{"compound": "Pd4In3Al", "space_group": "R3", "system": "neutral Al vacancy, 32-atom cell", "method": "r2SCAN+rVV10", "density of states within about 0.4 eV of the Fermi level [states/eV per atom]": 0.362}
{"compound": "YbIn", "space_group": "Pm-3m", "method": "r2SCAN", "density of states within about 0.4 eV of the Fermi level [states/eV per atom]": 0.411}
{"compound": "Cu2P (1 1 1)", "space_group": "No. 225", "system": "9.4 Å slab", "method": "HSE06", "density of states within about 0.2 eV of the Fermi level [states/eV per atom]": 0.407}
{"compound": "Mg2LaAu4Zn (10-10)", "space_group": "No. 166", "system": "6.5 Å slab", "method": "PET-MAD-S 1.6 (machine-learned potential)", "surface energy [J/m2]": 1.1}
{"compound": "Ta3W4Mo", "space_group": "No. 123", "system": "Zr substituting for Ta (Zr_Ta) (site 2 of 2), 1 of 12 replaced", "method": "r2SCAN", "substitution energy [eV]": 0.9}
{"compound": "V3Al", "space_group": "Pm-3n", "method": "PBEsol", "density of states within about 0.4 eV of the Fermi level [states/eV per atom]": 1.487}
{"compound": "V4CrMn3 (1 1 0)", "space_group": "No. 123", "system": "6.0 Å slab", "method": "PBEsol", "remark": "doubtful", "work function [eV]": 4.9}
{"compound": "RuPd3Si4", "space_group": "No. 6", "method": "PBEsol", "formation energy [eV/atom]": -0.7}